cubic TiN (100) grown on cubic LiZnN (100) was studied in r²SCAN+rVV10, where its shortest distance across equals 1.91 Å and its interface dipole equals -0.195 eV. Within r²SCAN+rVV10, cubic Cr (111) grown on rhombohedral Sb₂Te₃ (0001) (remark: this method failed a lab check: work of separation) is found to have a work of separation of 1.96 J/m². Within r²SCAN+rVV10 with HSE06 band edges, the cubic CaF₂ (111)/tetragonal CsN₃ (100) heterojunction is found to have a valence offset (film less substrate) of -3.21 eV and a conduction offset (film less substrate) of 0.880 eV. F-43m AlP(110) on F-43m AlAs(110) was studied in r²SCAN+rVV10, where its work of separation equals 2.11 J/m², its shortest distance across equals 2.38 Å and its interface dipole equals 0.00969 eV.